DD-PBE0 on HSE06 geometries gives the iron-beryllium pair (Fe_{Ga}–Be_{i}) in alpha-GaN (charge +1, spin 2, about Cs symmetry, nucleus: Ga with 4 N at 1.88 to 2.02 Å and 1 Be at 2.27 Å, 3.6 Å from the atom with the most spin, mean of 2 alike) a ⁶⁹Ga quadrupolar coupling constant C_Q of 35.9 MHz and a local spin population from Voronoi analysis of 0.005 electrons.
HSE06 predicts that the titanium-hydrogen pair (Ti_{Ga}–H_{i}) in monoclinic Ga2O3 (charge +1, spin 1/2, on the Ga site with 6 O at a mean 2.00 Å, about C1 symmetry, nucleus: Ga with 4 O at 1.83 to 1.87 Å, 3.42 Å from the atom with the most spin) has a ⁶⁹Ga quadrupolar coupling constant C_Q of 16.3 MHz, a quadrupole asymmetry parameter of 0.64, a local spin population from Voronoi analysis of 0.002 electrons, a spin-up minus spin-down s occupation in the atom's PAW sphere of 0.001 electrons and a l = 1 component of the spin population in the atom's PAW sphere of 0.001 electrons.